Compound & Symmetry & Case & Functional & Result \\
\hline
AgFe$_2$Mo$_3$O$_{12}$ & P-1 & (001) slab, 2 O termination above O and FeO & r2SCAN+U & tensile surface stress averaged over directions 0.8 N/m \\
Cu$_2$InGaS$_4$ & I-4 & In-site Sn (SnIn) & r2SCAN with HSE06 band edges & transition level above valence band (+1/0) 1.25 eV; transition level below conduction band (+1/0) 0.42 eV; transition level above valence band (0/-1) 1.56 eV; transition level below conduction band (0/-1) 0.11 eV \\